DFT results

tetragonal AgAl2Zr2 (100) (No. 127), 6.6 Å film; HSE06 hybrid DFT; DOS within ~0.2 eV of E_F 0.819 states/eV per atom
B2 RhGa (Pm-3m), (110) surface, 8.5 Å film; DFT (PBEsol); DOS within ~0.2 eV of E_F 0.437 states/eV per atom
tetragonal FeNaP (101) (No. 129), 16.4 Å film; optPBE-vdW; DOS within ~0.2 eV of E_F 0.500 states/eV per atom; spin polarisation near the Fermi level -9.14 %; maximum local spin moment 1.550 μB
D019 WIr3 (P63/mmc), (10-11) surface, 16.1 Å film; r2SCAN meta-GGA; DOS within ~0.2 eV of E_F 0.690 states/eV per atom
rhombohedral Ni2Pd2Zn3 (No. 166); TM; DOS within ~0.2 eV of E_F 0.515 states/eV per atom
orthorhombic SnTe4Zr (110) (No. 74), 14.0 Å film; r2SCAN meta-GGA; DOS within ~0.2 eV of E_F 0.247 states/eV per atom
MnTaTi, (110)-oriented film, about 11 Å thick; OFR2; DOS within ~0.2 eV of E_F 0.804 states/eV per atom
BaMgCuAs2 (I-4m2), (100) surface, 8.4 Å film; HSE06 hybrid DFT; DOS within ~0.2 eV of E_F 0.169 states/eV per atom
Y5ScAl4 (P4/mmm), (110) surface, 10.1 Å film; BEEF-vdW; DOS within ~0.2 eV of E_F 0.992 states/eV per atom
tetragonal Ga4Nb2Ti (101) (No. 139), 4.2 Å film; r2SCAN+SOC; DOS within ~0.2 eV of E_F 0.711 states/eV per atom
tetragonal MgPd2Sc3 (No. 123); DFT-LDA; DOS within ~0.2 eV of E_F 0.902 states/eV per atom
monoclinic AuS2Sb2 (No. 11), ultrathin sheet, 1 layer; rVV10 (remark: doubtful: the k-mesh, or the interpolation on it, may be too coarse); DOS within ~0.2 eV of E_F 0.251 states/eV per atom
rhombohedral Al2IrLa (11-20) (No. 160), 6.5 Å film; HSE06 hybrid DFT; DOS within ~0.2 eV of E_F 0.575 states/eV per atom
monoclinic CuGe2Hf2 (001) (No. 12), 8.6 Å film; DFT-LDA; DOS within ~0.2 eV of E_F 0.836 states/eV per atom
tetragonal AuIn8 (No. 139); DFT-LDA; DOS within ~0.2 eV of E_F 0.430 states/eV per atom
trigonal Nb2Ru3Ti (11-20) (No. 164), 6.6 Å film; HSE06 hybrid DFT; DOS within ~0.2 eV of E_F 0.547 states/eV per atom
MoRu2 (P63/mmc), (0001) surface, 19.6 Å film; HSEsol; DOS within ~0.2 eV of E_F 0.807 states/eV per atom
trigonal Ag6InSr2 (10-10) (No. 164), 15.9 Å film; r2SCAN meta-GGA (remark: doubtful); DOS within ~0.2 eV of E_F 0.338 states/eV per atom
orthorhombic LaPd2RhSn3Y2 (010) (No. 38), 12.9 Å film; HSE06 hybrid DFT; DOS within ~0.2 eV of E_F 0.305 states/eV per atom
PtAu3In2 (C2/m), (100) surface, 12.7 Å film; HSE06 hybrid DFT; DOS within ~0.2 eV of E_F 0.229 states/eV per atom
HfNi3Zn2 (P-3m1), (10-10) surface, 10.8 Å film; optPBE-vdW; DOS within ~0.2 eV of E_F 0.608 states/eV per atom
rhombohedral AlBa2Pt2 (No. 166); SCAN+rVV10; DOS within ~0.2 eV of E_F 0.659 states/eV per atom
tetragonal CoPt3 (100) (No. 139), 7.6 Å film; WC; DOS within ~0.2 eV of E_F 1.556 states/eV per atom; spin polarisation near the Fermi level -47.19 %; maximum local spin moment 2.113 μB
TiPdNiSn (F-43m), (110) surface, 11.0 Å film; r2SCAN-L; DOS within ~0.2 eV of E_F 0.890 states/eV per atom
LaNi2In (R-3m); DFT (PBEsol); DOS within ~0.2 eV of E_F 0.741 states/eV per atom; mean Fermi speed 3.902 10⁵ m/s
tetragonal Pt4Rh4Ru (100) (No. 139), 12.2 Å film; HSE06 hybrid DFT; DOS within ~0.2 eV of E_F 0.842 states/eV per atom
Hf6In5Sb (Cmmm), (010) surface, 6.6 Å film; mBEEF; DOS within ~0.2 eV of E_F 0.868 states/eV per atom
rhombohedral C3NTi3V (11-20) (No. 160), 4.5 Å film; MS-B86bl; DOS within ~0.2 eV of E_F 0.405 states/eV per atom
tetragonal Ta4W (100) (No. 87), 10.9 Å film; DFT-LDA; DOS within ~0.2 eV of E_F 1.044 states/eV per atom
rhombohedral Ca4PdPt2 (No. 166); HSE06 hybrid DFT; DOS within ~0.2 eV of E_F 0.291 states/eV per atom
orthorhombic BNi3 (100) (No. 63), 4.1 Å film; r2SCAN meta-GGA; DOS within ~0.2 eV of E_F 1.138 states/eV per atom
tetragonal PtRu (110) (No. 129), 5.7 Å film; WC (remark: doubtful); DOS within ~0.2 eV of E_F 1.090 states/eV per atom